DFT results

Compound, Symmetry, Case, Functional, Remark, Electron affinity [eV], experimental value
arsenic trioxide (As2O3), No. 43, "freestanding sheet, 2-layer", HSE06@PBE, -, 1.70, -
AgO4I (100), No. 121, slab thickness = 13.0 Å, PBE+D3, -, 6.21, -
Pb3SSe2 (001), No. 71, slab thickness = 19.2 Å, LDA, -, 4.58, -
rh-indium oxide (0001), -, slab thickness = 7.4 Å, PBE, -, 5.08, In2O3 (Ia-3): electron affinity 4.5 eV
Ga2SeS, No. 8, "freestanding sheet, 2-layer", PBE+D3(BJ), doubtful, 3.74, -
Sb2SeTe2, No. 160, "freestanding sheet, number of layers: 1", PBE+D4, doubtful, 4.55, -
indium gallium aluminum arsenide (InGaAlAs3), No. 156, "(11-20) slab, slab thickness = 8.2 Å", PBE+D3(BJ), -, 3.97, -
Ge2STe (010), No. 8, slab thickness = 11.9 Å, PBEsol, -, 4.13, -
CdCl2-type cobalt chloride, No. 166, "freestanding sheet, number of layers: 1", HSE06, -, 4.03, -
zinc sulfide (ZnS), -, "thin film exposing the (10-10) face, ~13 Å thick", PBE+D3(BJ), -, 3.85, -
TaRhS4, -, sheet, PBE, -, 5.42, -
Al2PAs (11-20), No. 156, slab thickness = 3.9 Å, HSE06@PBE, -, 3.44, -
tetragonal scheelite BiVO4, I41/a, "(001) surface, 8.7 Å film", SCAN, -, 5.32, -
PbCdSeTe (11-20), No. 160, slab thickness = 4.2 Å, LDA, -, 3.92, -
gallium aluminum nitride (GaAl5N6), No. 157, "(10-10) slab, slab thickness = 4.7 Å", LDA, -, 3.77, -
gallium aluminum oxide (GaAlO3), No. 31, "(100) slab, slab thickness = 7.7 Å", PBE+D3(BJ), "doubtful: the cells may differ in a second way, such as a distortion that only some of them made, so their differences needn't come from the stated change", 4.13, -
Pb5Se4Te (100), No. 12, slab thickness = 12.6 Å, HSE06@PBE, -, 3.80, -
hexagonal diamond (carbon), -, "(10-11) slab, H-terminated 8.7 Å slab", PBE+D3, -, 0.84, -
stishovite (SiO2), P42/mnm, "(110) surface, 15.0 Å film", PBE+D3(BJ), -, 4.06, "SiO2 (amorphous): electron affinity 0.9 eV (300 K, approximate)"
HgZnS2, R3m, "(11-20) surface, 7.9 Å film", r2SCAN, -, 4.38, -
ZrO2, -, "(010) film, about 8 Å thick, with Hf for the outermost Zr", revPBE, -, 1.75, -
tungsten molybdenum sulfide (WMo3S8), No. 8, "freestanding sheet, 2-layer", PBE+D3(BJ), doubtful, 4.11, -
MnZnCl4, C2/m, "sheet, 2 layers", r²SCAN+rVV10, -, 4.00, -
sanmartinite (zinc tungstate), -, "(010) slab, slab thickness = 5.8 Å", PBE, -, 3.95, -
r-BN, R3m, "sheet, 4 layers", LDA, doubtful, 1.82, "BN (cubic, F-43m): electron affinity -0.3 eV"
Ga2AlP2As (100), No. 119, slab thickness = 7.8 Å, revPBE, -, 4.05, -
BAl2P2As (100), No. 44, slab thickness = 3.7 Å, SCAN, -, 3.84, -
Mo2Se3Te, -, sheet, HSE06@PBE, doubtful, 3.30, -
Ga2TeS, -, sheet, r2SCAN, doubtful, 3.72, -
rutile SnO2, P42/mnm, "(001) surface, 8.0 Å film", HSE06@PBE, -, 5.67, SnO2 (P42/mnm): electron affinity 4.8 eV
indium gallium selenide (InGaSe2), No. 164, "freestanding sheet, 4-layer", PBEsol+D3(BJ), -, 4.83, -
In2Ga2SSe3, No. 8, "freestanding sheet, 2-layer", r2SCAN, doubtful, 4.65, -